Simulation summary

* amorphous Ga-Zn oxide (Ga:Zn = 1:1), Ga atom (with a share of the trapped electrons; neighbours O at 1.84 and 1.84 Å; H at 1.79 Å; nearest metal Ga at 2.31 Å; 1.44 Å from the defect) at an O vacancy holding one H (charge -1; as H on metal; the missing O was bonded to 2 Ga and 1 Zn; nearest metals Ga at 1.4 Å, Ga at 2.0 Å, Zn at 2.0 Å, Ga at 3.3 Å and Ga at 3.5 Å): r2SCAN (remark: not checked against measurements; a learned potential made the glass; metals trap two of the electrons; includes a lasting rearrangement of the glass; without the cell's charged background, about 0.2 eV higher per unit of positive charge; with the core hole its sign may differ) initial-state Ga 1s binding-energy shift (relative to its element's mean in the defect-free film) -0.03 eV, initial-state Ga 1s binding-energy shift (relative to the same atom without the defect) 0.32 eV
* amorphous In-Ga-Zn oxide (In:Ga:Zn = 1:3:2), Ga atom (bonded to 4 O; 1.89 Å from the defect) at an O vacancy (charge +2; the missing O was bonded to 1 In, 1 Ga and 2 Zn; nearest metals Ga at 1.9 Å, Zn at 2.3 Å, Zn at 2.3 Å, In at 2.8 Å and Zn at 3.4 Å): r2SCAN (remark: not checked against measurements; a learned potential made the glass; without the cell's charged background, about 0.2 eV higher per unit of positive charge; with the core hole its sign may differ) initial-state Ga 1s binding-energy shift (relative to its element's mean in the defect-free film) 0.73 eV, initial-state Ga 1s binding-energy shift (relative to the same atom without the defect) 0.15 eV
* non-crystalline Ga-Zn oxide of metal composition Ga:Zn = 1:5, Ga atom (bonded to 4 O; 2.23 Å from the defect) at interstitial H (charge -1; as a hydroxyl; nearest metals Ga at 2.2 Å, Ga at 2.5 Å, Zn at 2.6 Å, Zn at 2.6 Å and Zn at 2.9 Å): r2SCAN (remark: not checked against measurements; a learned potential made the glass; it may ionize in a larger cell; metals trap two of the electrons, and in HSE06 such forms are almost never as stable as charge +1; without the cell's charged background, about 0.2 eV higher per unit of positive charge; with the core hole its sign may differ) initial-state Ga 1s binding-energy shift (relative to its element's mean in the defect-free film) 0.29 eV, initial-state Ga 1s binding-energy shift (relative to the same atom without the defect) 0.25 eV
* amorphous In-Ga oxide (In:Ga = 1:5), Ga atom (bonded to 5 O; 2.68 Å from the defect) at interstitial H (charge -1; as a hydroxyl; nearest metals Ga at 2.2 Å, Ga at 2.3 Å, Ga at 2.3 Å, Ga at 2.6 Å and Ga at 2.7 Å): r2SCAN (remark: not checked against measurements; a learned potential made the glass; metals trap two of the electrons, and in HSE06 such forms are almost never as stable as charge +1; includes a lasting rearrangement of the glass; without the cell's charged background, about 0.2 eV higher per unit of positive charge; with the core hole its sign may differ) initial-state Ga 1s binding-energy shift (relative to its element's mean in the defect-free film) -0.36 eV, initial-state Ga 1s binding-energy shift (relative to the same atom without the defect) -0.14 eV
* non-crystalline Ga-Zn oxide of metal composition Ga:Zn = 5:1, Ga atom (bonded to 4 O; 3.32 Å from the defect) at an O vacancy holding one H (charge +1; as H on metal; the missing O was bonded to 3 Ga; nearest metals Ga at 1.7 Å, Ga at 1.8 Å, Ga at 2.6 Å, Ga at 3.3 Å and Ga at 3.4 Å): r2SCAN (remark: not checked against measurements; a learned potential made the glass; includes a lasting rearrangement of the glass; without the cell's charged background, about 0.2 eV higher per unit of positive charge; with the core hole its sign may differ) initial-state Ga 1s binding-energy shift (relative to its element's mean in the defect-free film) 0.19 eV, initial-state Ga 1s binding-energy shift (relative to the same atom without the defect) 0.01 eV
* amorphous Ga2O3, Ga atom (bonded to 5 O; 3.16 Å from the defect) at interstitial H (charge -1; as H on metal; nearest metals Ga at 1.6 Å, Ga at 2.8 Å, Ga at 2.9 Å, Ga at 3.0 Å and Ga at 3.2 Å): r2SCAN (remark: not checked against measurements; a learned potential made the glass; usually not the lowest form at this charge; without the cell's charged background, about 0.2 eV higher per unit of positive charge; with the core hole its sign may differ) initial-state Ga 1s binding-energy shift (relative to its element's mean in the defect-free film) -0.53 eV, initial-state Ga 1s binding-energy shift (relative to the same atom without the defect) -0.10 eV
* low-density a-InGaZnO4 (ρ = 5.24 g/cm³), Ga atom (bonded to 4 O; 3.41 Å from the defect) at an O vacancy with one H 2.6 Å away (charge -1; as H on metal; the missing O was bonded to 2 In and 2 Zn; the metals nearest to the vacant site are In at 1.6 Å, In at 2.0 Å, Zn at 2.2 Å, Zn at 2.3 Å and Ga at 3.4 Å): r2SCAN (remark: not checked against measurements; a learned potential made the glass; metals trap two of the electrons, and in HSE06 such forms are almost never as stable as charge +1; without the cell's charged background, about 0.2 eV higher per unit of positive charge; with the core hole its sign may differ) initial-state Ga 1s binding-energy shift (relative to its element's mean in the defect-free film) 0.23 eV, initial-state Ga 1s binding-energy shift (relative to the same atom without the defect) 0.06 eV
* amorphous In-Ga oxide (In:Ga = 1:1), Ga atom (bonded to 4 O; 3.24 Å from the defect) at interstitial H (charge +1; as a hydroxyl; nearest metals Ga at 2.5 Å, In at 2.6 Å, In at 2.9 Å, Ga at 3.1 Å and Ga at 3.2 Å): r2SCAN (remark: not checked against measurements; a learned potential made the glass; without the cell's charged background, about 0.2 eV higher per unit of positive charge; with the core hole its sign may differ) initial-state Ga 1s binding-energy shift (relative to its element's mean in the defect-free film) -0.16 eV, initial-state Ga 1s binding-energy shift (relative to the same atom without the defect) -0.01 eV
* amorphous In-Ga-Zn oxide (In:Ga:Zn = 3:1:2), Ga atom (bonded to 5 O; 3.64 Å from the defect) at an O vacancy holding two H (charge 0; as two H on metals; the missing O was bonded to 1 In and 2 Zn; nearest metals Zn at 2.0 Å, In at 2.0 Å, Zn at 2.3 Å, In at 3.2 Å and Ga at 3.5 Å): r2SCAN (remark: not checked against measurements; a learned potential made the glass; with the core hole its sign may differ) initial-state Ga 1s binding-energy shift (relative to its element's mean in the defect-free film) -0.37 eV, initial-state Ga 1s binding-energy shift (relative to the same atom without the defect) -0.14 eV
* amorphous phase of In-Ga-Zn-O with 1:4:1 cation stoichiometry, Ga atom (bonded to 6 O; to 5 O without the defect; 2.51 Å from the defect) at interstitial H (charge -1; as a hydroxyl; nearest metals Zn at 2.4 Å, Ga at 2.4 Å, Ga at 2.4 Å, Ga at 2.5 Å and Ga at 2.7 Å): r2SCAN (remark: not checked against measurements; a learned potential made the glass; metals trap two of the electrons, and in HSE06 such forms are almost never as stable as charge +1; includes a lasting rearrangement of the glass; without the cell's charged background, about 0.2 eV higher per unit of positive charge; with the core hole its sign may differ) initial-state Ga 1s binding-energy shift (relative to its element's mean in the defect-free film) -0.40 eV, initial-state Ga 1s binding-energy shift (relative to the same atom without the defect) -0.74 eV
* non-crystalline In-Ga oxide of metal composition In:Ga = 1:2, Ga atom (neighbours O at 1.86, 1.91, 1.98, 2.00 and 2.14 Å; nearest metal Ga at 2.81 Å; 3.72 Å from the defect) at an O vacancy (charge +2; the missing O was bonded to 1 In and 2 Ga; nearest metals Ga at 1.8 Å, In at 2.1 Å, Ga at 2.6 Å, Ga at 3.2 Å and In at 3.3 Å): r2SCAN (remark: not checked against measurements; a learned potential made the glass; includes a lasting rearrangement of the glass; without the cell's charged background, about 0.2 eV higher per unit of positive charge; with the core hole its sign may differ) initial-state Ga 1s binding-energy shift (relative to its element's mean in the defect-free film) 0.80 eV, initial-state Ga 1s binding-energy shift (relative to the same atom without the defect) 0.60 eV
* non-crystalline Ga-Zn oxide of metal composition Ga:Zn = 1:2, Ga atom (with a share of the trapped electrons; neighbours O at 1.84, 1.89 and 1.96 Å; nearest metal Zn at 2.52 Å; 1.59 Å from the defect) at an O vacancy holding one H (charge -1; as H on metal; the missing O was bonded to 1 Ga and 2 Zn; nearest metals Zn at 1.4 Å, Ga at 1.6 Å, Zn at 2.3 Å, Zn at 3.2 Å and Zn at 3.3 Å): r2SCAN (remark: not checked against measurements; a learned potential made the glass; metals trap two of the electrons, and in HSE06 such forms are almost never as stable as charge +1; without the cell's charged background, about 0.2 eV higher per unit of positive charge; with the core hole its sign may differ) initial-state Ga 1s binding-energy shift (relative to its element's mean in the defect-free film) -0.59 eV, initial-state Ga 1s binding-energy shift (relative to the same atom without the defect) 0.17 eV
* amorphous In-Ga-Zn oxide (In:Ga:Zn = 3:1:1), Ga atom (bonded to 5 O; 3.36 Å from the defect) at an O vacancy holding two H (charge 0; as two H on metals; the missing O was bonded to 2 In and 1 Ga; nearest metals In at 1.8 Å, Ga at 2.0 Å, In at 2.9 Å, Zn at 3.1 Å and In at 3.3 Å): r2SCAN (remark: not checked against measurements; a learned potential made the glass; includes a lasting rearrangement of the glass; with the core hole its sign may differ) initial-state Ga 1s binding-energy shift (relative to its element's mean in the defect-free film) -0.03 eV, initial-state Ga 1s binding-energy shift (relative to the same atom without the defect) 0.08 eV
* amorphous phase of In-Ga-Zn-O with 1:2:1 cation stoichiometry, Ga atom (bonded to 4 O; 3.52 Å from the defect) at an O vacancy (charge 0; the missing O was bonded to 1 In and 3 Ga; nearest metals Ga at 1.4 Å, In at 2.0 Å, Ga at 2.3 Å, Ga at 2.6 Å and Ga at 3.5 Å): r2SCAN (remark: not checked against measurements; a learned potential made the glass; with the core hole its sign may differ) initial-state Ga 1s binding-energy shift (relative to its element's mean in the defect-free film) -0.04 eV, initial-state Ga 1s binding-energy shift (relative to the same atom without the defect) -0.25 eV
* amorphous phase of In-Ga-Zn-O with 2:1:3 cation stoichiometry, Ga atom (bonded to 5 O; 2.70 Å from the defect) at an O vacancy (charge 0; the missing O was bonded to 3 In; nearest metals In at 1.9 Å, In at 2.0 Å, In at 2.6 Å, Ga at 2.7 Å and Ga at 3.2 Å): r2SCAN (remark: not checked against measurements; a learned potential made the glass; with the core hole its sign may differ) initial-state Ga 1s binding-energy shift (relative to its element's mean in the defect-free film) -0.12 eV, initial-state Ga 1s binding-energy shift (relative to the same atom without the defect) 0.08 eV
* amorphous phase of In-Ga-Zn-O with 10:1:1 cation stoichiometry, Ga atom (bonded to 5 O; 3.20 Å from the defect) at an O vacancy (charge 0; the missing O was bonded to 2 Ga and 1 Zn; nearest metals Ga at 1.5 Å, Ga at 1.7 Å, Zn at 2.1 Å, Ga at 3.2 Å and In at 3.5 Å): r2SCAN (remark: not checked against measurements; a learned potential made the glass; it may ionize in a larger cell; with the core hole its sign may differ) initial-state Ga 1s binding-energy shift (relative to its element's mean in the defect-free film) 0.11 eV, initial-state Ga 1s binding-energy shift (relative to the same atom without the defect) -0.04 eV
* amorphous In-Ga-Zn oxide (In:Ga:Zn = 2:1:2), Ga atom (bonded to 5 O; to 4 O without the defect; 2.55 Å from the defect) at interstitial H (charge -1; as a hydroxyl; nearest metals Ga at 2.3 Å, Ga at 2.5 Å, Ga at 2.6 Å, Zn at 2.6 Å and In at 2.6 Å): r2SCAN (remark: not checked against measurements; a learned potential made the glass; metals trap two of the electrons, and in HSE06 such forms are almost never as stable as charge +1; includes a lasting rearrangement of the glass; without the cell's charged background, about 0.2 eV higher per unit of positive charge; with the core hole its sign may differ) initial-state Ga 1s binding-energy shift (relative to its element's mean in the defect-free film) 0.28 eV, initial-state Ga 1s binding-energy shift (relative to the same atom without the defect) -0.18 eV
* amorphous phase of In-Ga-Zn-O with 2:3:1 cation stoichiometry, Ga atom (with a share of the trapped electrons; neighbours O at 1.88, 1.90 and 1.91 Å; nearest metal Ga at 2.38 Å; 2.33 Å from the defect) at interstitial H (charge -1; as a hydroxyl; nearest metals Ga at 2.1 Å, Ga at 2.3 Å, In at 2.4 Å, Zn at 2.7 Å and Zn at 3.2 Å): r2SCAN (remark: not checked against measurements; a learned potential made the glass; the structure isn't a minimum in HSE06; metals trap two of the electrons, and in HSE06 such forms are almost never as stable as charge +1; without the cell's charged background, about 0.2 eV higher per unit of positive charge; with the core hole its sign may differ) initial-state Ga 1s binding-energy shift (relative to its element's mean in the defect-free film) -0.31 eV, initial-state Ga 1s binding-energy shift (relative to the same atom without the defect) 0.08 eV
* amorphous In-Ga-Zn oxide (In:Ga:Zn = 1:1:2), Ga atom (bonded to 4 O; 3.70 Å from the defect) at an O vacancy (charge +2; the missing O was bonded to 2 In and 1 Ga; nearest metals In at 2.3 Å, In at 2.3 Å, Ga at 3.2 Å, Ga at 3.3 Å and Ga at 3.3 Å): r2SCAN (remark: not checked against measurements; a learned potential made the glass; includes a lasting rearrangement of the glass; without the cell's charged background, about 0.2 eV higher per unit of positive charge; with the core hole its sign may differ) initial-state Ga 1s binding-energy shift (relative to its element's mean in the defect-free film) 0.44 eV, initial-state Ga 1s binding-energy shift (relative to the same atom without the defect) 0.08 eV
* amorphous Ga-Zn oxide (Ga:Zn = 2:1), Ga atom (neighbours O at 1.84, 1.86 and 1.86 Å; H at 1.66 Å; nearest metal Zn at 2.73 Å; 1.66 Å from the defect) at an O vacancy holding one H (charge +1; as H on metal; the missing O was bonded to 3 Ga; nearest metals Ga at 1.8 Å, Ga at 1.9 Å, Ga at 2.9 Å, Ga at 3.5 Å and Zn at 3.5 Å): r2SCAN (remark: not checked against measurements; a learned potential made the glass; without the cell's charged background, about 0.2 eV higher per unit of positive charge; with the core hole its sign may differ) initial-state Ga 1s binding-energy shift (relative to its element's mean in the defect-free film) 0.43 eV, initial-state Ga 1s binding-energy shift (relative to the same atom without the defect) 0.57 eV
* non-crystalline In-Ga oxide of metal composition In:Ga = 2:1, Ga atom (neighbours O at 1.87, 1.91, 1.96 and 2.24 Å; H at 1.64 Å; nearest metal Ga at 2.81 Å; 1.64 Å from the defect) at an O vacancy holding one H (charge +1; as H on metal; the missing O was bonded to 2 In and 2 Ga; nearest metals Ga at 1.8 Å, In at 2.2 Å, Ga at 2.3 Å, In at 2.4 Å and Ga at 3.4 Å): r2SCAN (remark: not checked against measurements; a learned potential made the glass; the structure isn't a minimum in HSE06; without the cell's charged background, about 0.2 eV higher per unit of positive charge; with the core hole its sign may differ) initial-state Ga 1s binding-energy shift (relative to its element's mean in the defect-free film) 0.32 eV, initial-state Ga 1s binding-energy shift (relative to the same atom without the defect) 0.34 eV
* amorphous In-Ga-Zn oxide (In:Ga:Zn = 1:3:6), Ga atom (bonded to 4 O; 3.79 Å from the defect) at interstitial H (charge -1; as H on metal; nearest metals Zn at 1.6 Å, Zn at 1.7 Å, Zn at 2.9 Å, Zn at 3.1 Å and Zn at 3.2 Å): r2SCAN (remark: not checked against measurements; a learned potential made the glass; usually not the lowest form at this charge; includes a lasting rearrangement of the glass; without the cell's charged background, about 0.2 eV higher per unit of positive charge; with the core hole its sign may differ) initial-state Ga 1s binding-energy shift (relative to its element's mean in the defect-free film) 0.09 eV, initial-state Ga 1s binding-energy shift (relative to the same atom without the defect) -0.10 eV
* amorphous phase of In-Ga-Zn-O with 1:1:4 cation stoichiometry, Ga atom (bonded to 4 O; 3.28 Å from the defect) at an O vacancy holding two H (charge +2; as one H on metal and a hydroxyl; the missing O was bonded to 1 In, 1 Ga and 2 Zn; nearest metals Ga at 1.9 Å, Zn at 2.0 Å, In at 2.6 Å, Ga at 3.3 Å and Zn at 3.5 Å): r2SCAN (remark: not checked against measurements; a learned potential made the glass; the structure isn't a minimum in HSE06; without the cell's charged background, about 0.2 eV higher per unit of positive charge; with the core hole its sign may differ) initial-state Ga 1s binding-energy shift (relative to its element's mean in the defect-free film) -0.21 eV, initial-state Ga 1s binding-energy shift (relative to the same atom without the defect) 0.11 eV
* amorphous phase of In-Ga-Zn-O with 2:1:1 cation stoichiometry, Ga atom (bonded to 5 O; 3.84 Å from the defect) at an O vacancy with one H 2.6 Å away (charge -1; as H on metal; the missing O was bonded to 1 In, 1 Ga and 2 Zn; the metals nearest to the vacant site are Ga at 1.6 Å, In at 1.7 Å, Zn at 2.2 Å, Zn at 2.3 Å and Zn at 3.6 Å): r2SCAN (remark: not checked against measurements; a learned potential made the glass; metals trap two of the electrons, and in HSE06 such forms are almost never as stable as charge +1; without the cell's charged background, about 0.2 eV higher per unit of positive charge; with the core hole its sign may differ) initial-state Ga 1s binding-energy shift (relative to its element's mean in the defect-free film) -0.14 eV, initial-state Ga 1s binding-energy shift (relative to the same atom without the defect) -0.06 eV